First-principles data

At the OFR2 level, the LaYCrN4 (100) surface in P21/m (film 10.5 angstroms in thickness) shows a calculated minimum direct energy gap of 1.237 eV. At the r²SCAN level, carbon-site nitrogen (N_{C}) in aluminum monoxycarbide in P-4m2 (1 out of 8) shows a unit-cell edge length a of 3.238 Å, a lattice constant c of 4.210 Å, an avg. dopant–NN distance (4 neighbors) of 1.907 Å and a relative variation of the volume per atom of -0.509 %. According to LDA, the Y2GaTe (001) surface in Cmcm (film 8.2 angstroms in thickness) has a workfunction of 3.51 eV. According to PBEsol, a substitutional lanthanum impurity (La_{In}) in indium in Im-3m (1 out of 32) (remark: doubtful) has an energy of substitution of -1.91 eV. According to MACE-MPA-0 (machine-learned potential), a neutral missing strontium atom (v_{Sr}) in SrPdZnGa2 in I-4m2 (25-site supercell, all Δμ = 0 relative to the elemental phases) has a formation energy of 2.96 eV. According to r²SCAN, the Na6OTe2 (10-10) surface in P-3m1 (film 17.6 angstroms in thickness) has a surface formation energy of 0.42 J m⁻². According to PET-OMat-S (machine-learned potential), the (110) surface of Sc4CoNi3 in P4/mmm (11.0 Å film) has a surface formation energy of 1.28 J m⁻². At the SG4 level, CoCu4NiAl6 in P2/m shows a volume of 12.4 Å3/atom. According to HSE06, Na2Li3RuO4 in C2 has a calculated E_gap of 2.92 eV. At the SG4 level, Be4Si3CN8 in C2 shows a harmonic average of the effective mass of holes over crystal directions of 0.708 mₑ and an enthalpy of mixing ΔH_mix from the I-42d end members BeCN2 and BeSiN2 of 64.89 meV/atom. According to r²SCAN, CrPd3Au2 in P2/m has a mean density of states in a window of roughly ±0.4 eV centred on EF of 0.815 states/eV per atom and a highest spin moment of any atom of 3.664 μ_B. According to PET-OMAD-S+D3(BJ) (machine-learned potential), Mg3HfTi2N6 in C2/m has a Hill shear modulus of 157.8 GPa, a VRH Young's modulus of 379.3 GPa, a Voigt-Reuss-Hill Poisson ratio ν_VRH of 0.202, a polycrystalline P-wave velocity of 8.374 km s⁻¹, a transverse wave speed cT in a polycrystalline solid of 5.118 km s⁻¹ and an elastic Debye temperature θD of 783.4 K. According to r²SCAN, arsenic-site lead (Pb_{As}) in Ag2AlAsS4 in P1 (1 out of 4) has a calculated widest gap in the density of states around EF of 1.701 eV and a calculated highest occupied to lowest unoccupied eigenvalue gap of 0.000 eV. According to PET-OMAD-S (machine-learned potential), AgGeSiP3 in P1 has a Hill shear modulus of 36.90 GPa, a VRH Young's modulus of 96.76 GPa, a Voigt-Reuss-Hill Poisson ratio ν_VRH of 0.311, a polycrystalline P-wave velocity of 5.655 km s⁻¹, a transverse wave speed cT in a polycrystalline solid of 2.961 km s⁻¹ and an elastic Debye temperature θD of 364.3 K. At the PBEsol level, a neutral missing oxygen atom (v_{O}) (2-fold site) in MnCu2O5 in C2/m (supercell of 32 atoms) shows a mean density of states in a window of roughly ±0.4 eV centred on EF of 0.549 states/eV per atom, a DOS spin polarization near EF of 5.67 % and a net spin magnetic moment per cell of 1.752 μ_B. At the PBEsol level, a neutral missing zinc atom (v_{Zn}) (5-fold site) in Ca2Zn3Ga4Al in P-4m2 (40-site supercell, all Δμ = 0 relative to the elemental phases) (remark: doubtful) shows a formation energy of 0.93 eV. According to r2SCAN+rVV10, TiMo2NbTe4Se4 in Pm has a formation enthalpy of -0.65 eV/atom. At the MACE-MPA-0 (machine-learned potential) level, Pb substituting for Al in HfTi2Al4 in I4/mmm (1 in 16) shows an energy of substitution of 1.07 eV. According to r²SCAN, the (10-10) surface of HCoO2 in R-3m (6.6 Å film) has a surface formation energy of 2.67 J m⁻². According to HSE06, Zr5TaRu8AlGa in P2/m has a calculated E_gap of 0.00 eV. According to PBEsol, a neutral magnesium-on-lanthanum antisite (Mg_{La}) in Mg6LaCu2 in P4/mmm (72-site supercell, all Δμ = 0 relative to the elemental phases) has a formation energy of 1.21 eV. At the PBEsol level, a neutral missing molybdenum atom (v_{Mo}) in Zr2MoGe6 in C222 (36-site supercell, all Δμ = 0 relative to the elemental phases) shows a formation energy of 2.62 eV. According to HSE06, a (10-11)-oriented film of Ti2Ta (roughly 9 Å in thickness, outermost Ti sites occupied by Sc) has a mean density of states in a window of roughly ±0.2 eV centred on EF of 0.903 states/eV per atom. At the HSE06 level, W substituting for Mo (next to 4 S and 2 Se) in Mo3VS4Se4 in Imm2 (1 in 6) shows a mean density of states in a window of roughly ±0.4 eV centred on EF of 0.210 states/eV per atom. At the MS-B86bl level, kieserite-type H2NiSeO5 shows a threshold energy for strong absorption (10 per micrometer) of 4.227 eV, a power reflection coefficient at 589 nm of 10.49 %, a n at 589 nm of 1.958, a k at 589 nm of 0.000, a n at 193 nm of 1.930 and a k at 193 nm of 0.514. At the MACE-MPA-0 (machine-learned potential) level, the La2YNi2B2N3 (100) surface in I4/mmm (film 5.5 angstroms in thickness) shows a surface formation energy of 1.51 J m⁻². According to PBEsol, the Mn2Fe2Co (10-11) surface in R-3m (film 4.2 angstroms in thickness) (remark: doubtful) has a workfunction of 4.59 eV. According to HSE06, the (101) surface of Sc5Si3 in I4/mcm (7.1 Å film) has a workfunction of 3.50 eV. At the PBEsol level, magnesium-site silver (Ag_{Mg}) in Mg2Ti3AlS8 in R-3m (1 out of 4) shows an energy of substitution of 1.81 eV. According to PBEsol, Fe5Sb4 in I4/m has a mean density of states in a window of roughly ±0.4 eV centred on EF of 0.921 states/eV per atom, a DOS spin polarization near EF of -31.97 % and a highest spin moment of any atom of 2.119 μ_B. At the PBEsol level, the (100) surface of PbSn4SeTe4 in I4/mmm (8.8 Å film) shows an electron affinity (EA) of 4.14 eV. According to BEEF-vdW, the ZrPd2Sb (10-10) surface in P63/mmc (film 7.7 angstroms in thickness) has a mean density of states in a window of roughly ±0.2 eV centred on EF of 0.515 states/eV per atom.